r2SCAN+rVV10 run on amorphous InGaZnO4 with 6.9 OH per nm², C atom (in C6H18HfN3; bonded to 3 H and N; C-N 1.45 Å; one of 5 alike) of the adsorbed product of the step O-H* + Hf(NMe2)4 → O-Hf(NMe2)3* + HNMe2, coverage 0.86 per nm² (remark: one small patch, and a learned potential made the glass; the surface is metastable, as it has a lower form; the product may have lower forms) finished: minimum C–H bond length = 1.09 angstrom, d_max(C–H) = 1.11 angstrom, perpendicular height above the outermost heavy atom of the adsorbate-free substrate = 0.0 angstrom
PBEsol run on rutile-type TiO2 with 2 substitutional Al on the Ti sublattice and 1 vacancy on the O sublattice per 16-formula-unit cell, lowest arrangement found, (100) film at -2% biaxial strain, space group Cm, the ideal rutile cell's axes, single domain at 0 K and fixed strain (remark: the same calculation in r2SCAN+rVV10 missed its lab check; the rutile cell can't hold a distortion that may lower it; the cell is polar, so this may be a frozen ferroelectric's response; undoped rutile TiO2 comes out much too soft) finished: ⟨ε_s⟩ = 181, out-of-plane static dielectric constant = 114, static k-value in the a direction = 115, static relative permittivity along the b axis = 86.6, static dielectric constant along c = 341
optB88-vdW//rev-vdW-DF2 run on dissociation of adsorbed Ta(HBr)NBr3 to adsorbed TaNBr3 and HBr on N-terminated ε-TaN(10-11) (remark: this method puts whole depositions too far uphill) finished: reaction energy with each species adsorbed separately = -1.00 eV
r2SCAN run on cubic Cu (copper) [No. 225], diffusion of interstitial P, highest saddle point for 3D diffusion, P coordinated by 6 Cu, host Cu displaced from lattice sites finished: shortest phosphorus-copper distance = 2.03 angstrom, off-center displacement of P from the vacancy at the nearest ideal Cu site = 1.27 angstrom, P jump distance = 1.76 angstrom
HSE06 on r2SCAN+rVV10 geometries run on polar orthorhombic (Pca21) HfO2 with Ca on 3.12% of the cation sites and compensating vacancies on 1.56% of the O sites, (001) film at -1% biaxial strain, one quasi-random Hf31CaO63 cell, uniform polarization reversal through the tetragonal structure (remark: not checked against measurements) finished: activation barrier for ferroelectric switching = 62.6 meV per formula unit
r2SCAN run on amorphous 1:1:2 indium-gallium-zinc oxide, O atom (bonded to 2 In and 1 Zn; 3.21 Å from the defect) at an O vacancy holding one H (charge -1; as H on metal; the missing O was bonded to 1 In, 1 Ga and 2 Zn; nearest metals In at 1.7 Å, In at 2.1 Å, Zn at 2.2 Å, Ga at 2.7 Å and Zn at 3.2 Å) (remark: such values missed their lab check; a learned potential made the glass; metals trap two of the electrons, and in HSE06 such forms are almost never as stable as charge +1; includes a lasting rearrangement of the glass; the sign means little, as η is near 1) finished: NQCC C_Q for ¹⁷O = 2.12 MHz, EFG tensor asymmetry = 0.94
PBE0-D3(BJ)/SMD//B3LYP-D4 with no outer waters run on [TiO(C2O4)(OH)2]²⁻ + C2H2O4 ⇌ [Ti(C2O4)2(OH)2]²⁻ + H2O in water, ligand, in any protonation state: oxalate (remark: not checked against measurements, and ωB97M-V/SMD's mean absolute error on binding constants is 8.1 log units) finished: log10(K_eq) at T = 25 °C = 17.7
rev-vdW-DF2 run on 2×1 Si(001) surface (clean except at the reaction site), band of the Ge-H stretch of GeH bonded to three Si (2 modes per cell) at the reacting site before the step H* + H* → H2(g) (at neighbouring atoms of two dimers in one row (Ge-H and Ge-H)), 2.4 nm² surface cell finished: intensity-weighted average harmonic wavenumber = 1976 1/cm
PBEsol run on Sr-substituted wurtzite ZnO (25% cation-site substitution), stress-free, single Zn36Sr12O48 special quasirandom structure, lowest-barrier path found without constraints for polarization reversal in 48 formula units (remark: not checked against measurements) finished: activation barrier for ferroelectric switching = 32.9 meV per formula unit
scalar-relativistic LDA run on free pair of neutral krypton and cadmium atoms, collision: head-on, energy: CM frame, electronic state: lowest found (remark: not checked against measurements) finished: minimum interatomic separation R_min in a collision at 1000 eV = 0.669 angstrom, minimum interatomic separation R_min in a collision at 3000 eV = 0.4728 angstrom
r2SCAN+rVV10//rev-vdW-DF2 run on CH3OH adsorbed on the Mo (110) facet (remark: the same calculation in rev-vdW-DF2 missed its lab check) finished: E_ad (negative = bound) = -0.96 eV, E_f [CH4(g)/H2O(g)/H2(g) reference] = 0.31 eV
scalar-relativistic CCSD(T) run on free pair of neutral oxygen and antimony atoms, ΔE = E_pair − ΣE_atom, lowest electronic state identified (remark: not checked against measurements) finished: interatomic potential at 0.5 Å = 836.4 eV, interatomic potential at 0.6 Å = 470.7 eV, interatomic potential at 0.7 Å = 278.2 eV, interatomic potential at 0.8 Å = 172.0 eV, interatomic potential at 0.9 Å = 109.3 eV, interatomic potential at 1 Å = 68.45 eV